Simulation summary

orthorhombic HfTiSi2 (Pmn21), As dopant on a Si site (As_Si) (next to 3 Hf, 2 Si and 4 Ti), substitution level 1/16 / GGA-PBEsol / density of states within about 0.4 eV of the Fermi level 0.352 states/eV per atom
ZrN (P63/mmc), neutral Zr vacancy, 36-atom cell / DFT-LDA / density of states within about 0.4 eV of the Fermi level 0.284 states/eV per atom
trigonal CuNiSeS (P3m1) / GGA-PBEsol / density of states within about 0.4 eV of the Fermi level 0.534 states/eV per atom / energy of mixing from CuNiS2 and CuNiSe2 in the P3m1 structure 7.998 meV/atom
hexagonal nickel selenide / GGA-PBEsol / density of states within about 0.4 eV of the Fermi level 0.680 states/eV per atom